First-principles data

Q: What does r²SCAN give for HfO2 with the monoclinic P21/c structure and dual cation substitution by Y (6.25%) and P (6.25%) (zero stress, one Hf28Y2P2O64 special quasirandom structure (SQS)) (remark: not checked against measurements)?
A: The ⟨ε_∞⟩ is 4.36.